HGaO$_2$ [No. 58]; DFT-PBEsol; energy per atom referenced to the Pmn21 structure: 4.78 meV atom⁻¹